DFT results

Calculations on the fcc Al Σ5(210)[001] symmetric tilt grain boundary with substitutional Hg (one Hg atom per 0.18 nm² of GB area, tension normal to the GB at 0 K, lateral lattice parameters fixed, 32-site bicrystal, minimum width 4.0 Å, GB spacing 15 Å, strain relative to the length of the clean bicrystal) with r²SCAN yield a distance between the Al-Al neighbours that the load stretches most (at 0% strain) of 2.62 Å and a largest void radius at 0% strain (measured to the nearest nucleus) of 2.4 Å.